DFT results

Crystal & Space group & Case & Theory & Remark & Incompressibility [GPa] \\
\hline
CrPtAl & #194 & - & PBEsol & not the ground state & 141 \\
Ti3Mo5 & Pbam & - & EAM (force field) & - & 157 \\
vacancy-ordered double perovskite rubidium hexachlorostannate(IV) & - & at the lattice parameters of Cs2SnCl6 & PBEsol & - & 8 \\
FrRb2Ag3Sb2 & R-3m & - & BEEF-vdW & - & 15 \\